Computed values

## EtCOOH adsorbed on α-cristobalite SiO2(101) with 4.9 single silanols per nm², undissociated, 0.61 molecules/nm²
r²SCAN+rVV10 results
surface deformation energy: 0.25 eV
E_def(adsorbate): 0.10 eV
interaction energy between the distorted adsorbate and distorted surface: -1.34 eV
non-local van der Waals contribution to the adsorption energy: -0.26 eV

## C2H6 adsorbed on Si(111), with one CH3 on each top Si atom, coverage 0.87 per nm², intact
r²SCAN+rVV10 results
surface deformation energy: 0.00 eV
E_def(adsorbate): 0.00 eV
interaction energy between the distorted adsorbate and distorted surface: -0.16 eV
non-local van der Waals contribution to the adsorption energy: -0.11 eV